mBEEF run on Na₂HfI₆ (space group R3̄), two-dimensional crystal, 1 layer finished: ionization potential (IP) = 7.11 eV
r²SCAN run on SnSSe, neutral tin vacancy defect (next to 4 S and 2 Se) in a sheet, 24-atom cell finished: ionization potential (IP) = 5.95 eV
HISS+SOC run on SrAgBi (space group F4̄3m), (110) facet, 7.5 Å film finished: ionization potential (IP) = 3.96 eV
BEEF-vdW run on GaAl₂N₂P (space group P3m1), (112̄0) facet, 10.0 Å film finished: ionization potential (IP) = 4.80 eV
PBE0@PBE run on tetragonal BiOCl (space group P4/nmm), sheet, 1 layer finished: ionization potential (IP) = 8.50 eV
LDA run on ZrTaO₄ (space group P2₁/c), (001) facet, 10.5 Å film finished: ionization potential (IP) = 4.63 eV
r²SCAN+D4 run on CsLiMgS₂ (space group I4̄m2), (100) facet, 8.3 Å film finished: ionization potential (IP) = 5.28 eV
HISS+SOC run on Pb3SnSe4 (space group C2/m), (010) surface, 4.3 Å film finished: ionization potential (IP) = 5.30 eV
LDA run on Ca2SiO4 (space group C2/c), (010) surface, 11.0 Å film finished: ionization potential (IP) = 6.50 eV
r²SCAN+rVV10+SOC run on barium titanate (space group P2₁/m), (001) facet, 6.3 Å film finished: ionization potential (IP) = 5.40 eV
WC run on LiBa2AgP2 (space group P-6m2), (11-20) surface, 4.4 Å film finished: ionization potential (IP) = 2.61 eV
r²SCAN+D3(BJ)-ATM run on MgZn₂SSe₂ (space group Imm2), (100) facet, 9.9 Å film finished: ionization potential (IP) = 6.06 eV
PBEsol run on SrS2O6 (space group R3), sheet, 2 layers finished: ionization potential (IP) = 8.17 eV
HSE12 run on CsBr (space group P63/mmc), (11-20) surface, 12.4 Å film finished: ionization potential (IP) = 6.05 eV [experiment: CsBr (Pm-3m): ionisation energy = 7.29 eV (photoelectric threshold)]
r²SCAN run on RbSnInCl₆ (space group P312), (112̄0) facet, 10.6 Å film finished: ionization potential (IP) = 6.98 eV
TASK run on caesium hexachloroosmate (space group Fm3̄m), (110) facet, 10.8 Å film finished: ionization potential (IP) = 5.37 eV